Simulation summary

Calculations on Ga substituting for Mo in MgMoN2 in P63/mmc (25% Ga) with DFT-PBEsol yield a computed highest occupied to lowest unoccupied eigenvalue gap of 0.000 eV.

Calculations on a neutral strontium-on-potassium antisite (Sr_K) in K₂SrNiN₆O₁₂ in #202 (44-atom cell) with PBEsol+DMFT yield a largest long-lived d-shell local moment in the paramagnetic state of 1.690 μ_B and a maximum equal-time d-shell moment of 1.814 μ_B.